First-principles data

Q: What does SOGGA give for the (10-10) surface plane of NbZr2CN2 (P-3m1, #164) (11.1 Å film)?
A: The E_vac − EF is 3.33 eV.

Task: estimate the GGA-PBEsol result for the (110) surface plane of Ru2MnAs (Fm-3m, #225) (6.3 Å film).
Answer: average nearest-neighbour interatomic distance 2.510 Å, separation of the film's two opposite outermost atomic planes 4.392 Å and smallest interatomic separation 2.430 Å

Task: estimate the HSE06 result for Ge substituting for Al (next to 6 Al, 2 Cu, 2 Ti and 2 W) in Ti2WCuAl8 (Amm2) (1 in 24) (remark: doubtful: it includes the strain energy of another functional's geometry).
Answer: substitution energy E_sub 0.50 eV

Task: estimate the HISS result for the (11-20) surface of Mg2SeTe (P3m1) (11.0 Å film).
Answer: computed bandgap energy 3.64 eV